First-principles data

## Be3W on an a-HfO2 substrate
r2SCAN with HSE06 band edges results
remark: a learned potential made the glass; doubtful
p-type Schottky barrier height: 4.201 eV

## Ni(111) on a ZnO(10−10) substrate
r2SCAN+rVV10 with HSE06 band edges results
n-type Schottky barrier height: 0.35 eV
experiment: Ni on ZnO: Schottky barrier for electrons = 0.613 eV (MSM photodetector contact)

## Ag(001) on an α-silicon nitride-structured Si3N4(10−10) substrate
r2SCAN+rVV10 results
equilibrium interfacial distance d_0: 1.90 angstrom

## Pd(001) on Li2SiO3(100) (lithium metasilicate structure)
r2SCAN+rVV10 results
equilibrium interfacial distance d_0: 2.21 angstrom

## P4/mmm TiAl(110) on P-4m2 AlInAs2(100) [zincblende (110)]
r2SCAN+rVV10 with HSE06 band edges results
remark: this method failed a lab check: a barrier's change between two metals on one substrate
n-type Schottky barrier height: 0.33 eV
p-type Schottky barrier height: 1.07 eV

## rhombohedral PtCoO2(0001) on top of orthorhombic GeS(100)
r2SCAN+rVV10 results
remark: this method failed a lab check: work of separation
interface separation energy: 3.18 J/m^2

## Be3Mo on an a-ZrO2 substrate
r²SCAN results
remark: a learned potential made the glass
vacuum work function of the separated metal slab: 4.077 eV
unrelaxed work of separation: 3.250 J/m^2

## AgTa0.25Nb0.75O3/Ba0.5Ca0.5Sn0.25Ge0.75O3 on AgTa0.25Nb0.75O3(001)
a dielectric-dependent hybrid with spin–orbit coupling results
band offset VBM(AgTa0.25Nb0.75O3) − VBM(Ba0.5Ca0.5Sn0.25Ge0.75O3): 0.794 eV
theoretical energy gap of AgTa0.25Nb0.75O3: 2.465 eV
theoretical energy gap of Ba0.5Ca0.5Sn0.25Ge0.75O3: 2.837 eV

## Fm-3m TaN(100) on I41/a BaAu2O4(101)
r2SCAN+rVV10 results
shortest interatomic distance across the interface: 1.74 angstrom
interface dipole barrier: -1.14 eV

## 1L-MoSTe/1L-Mo0.25W0.75Se2
HSE06 with r2SCAN's spin-orbit shift results
theoretical energy gap of Mo0.25W0.75Se2: 1.741 eV
theoretical energy gap of MoSTe: 1.490 eV

## ScRu/InGaP2(001) stack
r²SCAN results
γ_int: -0.70 J/m^2

## a-Y0.7Si0.3O1.41N0.16/GaN interface
dielectric-dependent PBE0 results
remark: a learned potential made the glass
theoretical E_g,ins: 5.707 eV